Simulation summary

* VHfSr2O6 in C2/m, #12: r2SCAN+U mean Bader basin volume V_Bader of Sr 15.8 Å3, mean Bader basin volume V_Bader of Hf 9.6 Å3, mean Bader basin volume V_Bader of V 6.7 Å3, mean Bader basin volume V_Bader of O 12.9 Å3
* Zr6FeCl15 in Im-3m, #229: r2SCAN+rVV10 elastic constant C11 83.0 GPa, elastic constant C12 15.4 GPa, elastic constant C44 17.1 GPa
* Na3ScPu2Se6 in C2/m: r2SCAN+rVV10 magnetization M 0.8 μB per atom
* Sr6La4Zn3Ru2O20 in P1: r2SCAN meta-GGA distance between the nearest ruthenium and oxygen atoms 1.91 Å, distance between the nearest zinc and oxygen atoms 1.96 Å, distance between the nearest lanthanum and oxygen atoms 2.27 Å, distance between the nearest strontium and oxygen atoms 2.40 Å
* YSiO2N in Cmcm, #63: r2SCAN meta-GGA electron effective mass 0.53 m_0
* VBaSi2O7 in Cmcm, #63: r2SCAN+U elastic constant C11 235 GPa, elastic constant C12 49.1 GPa, elastic constant C13 74.6 GPa, elastic constant C22 127 GPa, elastic constant C23 43.1 GPa, elastic constant C33 271 GPa
* Au7P10I in P-31m, #162: r2SCAN shifted to the HSE06 gap calculated excess of the optical onset over the energy gap 0.22 eV, direct absorption edge (α = 10 μm⁻¹) 1.71 eV, direct-transition absorption coefficient α(589 nm) 18 per μm, η_max of an ideal 0.5 μm thick solar cell (direct transitions only) 24.9 %
* MnAgI4 in I-4, #82: r2SCAN+U+rVV10 magnetization M 0.7 μB per atom